compound & symmetry & case & method & remark & result \\
\hline
amorphous Si3N4 with 4.3 NH2 and 4.3 NH per nm² & - & reaction [C6H4N3]* + Ru(EtCp)2 → EtCp* + [C6H4N3]Ru(EtCp) (Ru(EtCp)2 = bis(ethylcyclopentadienyl)ruthenium) at a full inhibitor layer of benzotriazole (bound by benzotriazole + NH2* → C6H4N3* + NH3; 3.4 per nm²), 1.16 nm² cell, gas at 10 Pa & transition-state theory on HSE06-D3(BJ)//r²SCAN+rVV10 & not checked against measurements; from a constrained structure, not a true saddle; its edge-sharing tetrahedra may be unusually reactive; one patch of a glass that a learned potential made; the slab has a lower form; with estimated vibrations & common logarithm of the forward reaction rate coefficient (per second, from the adsorbed state) at 250 °C -76.2 \\
a Si dangling bond (backed by three O) with Sb in place of the Si near the interface of SiO2 on Si(001) & - & 3.1 Å into the amorphous SiO2 from interface 1 & HISS & one site in one model; shallow levels aren't counted & thermodynamically stable charge state across the entire band gap of Si 0.00 e \\
Ti(CH$_3$C(CH$_2$)CH$_3$)Br$_3$* dissociation to TiBr$_3$* and CH$_3$C(CH$_2$)CH$_3$* on Al-terminated Al$_3$Ti(110) & - & - & harmonic transition-state theory on r²SCAN+rVV10//rev-vdW-DF2 & the same calculation in rev-vdW-DF2 missed its lab check on barriers; may include the slab's own magnetism; the program warned about an electronic state & log10 k$_b$ (s⁻¹ per site, unit coverages) at 300 °C 6.7 \\
NbP & I4$_1$md, no. 109 & freestanding NW (wire axis ∥ [100], D = 0.49 nm), Nb$_2$P$_2$ per period, 4 atoms in total & r2SCAN & - & bond deficit of the ideal cut normalised to the bulk bond count (r$_{cut}$ = 3.06 Å) 50 %; undercoordinated atom fraction (as cut, before relaxation) 100 % \\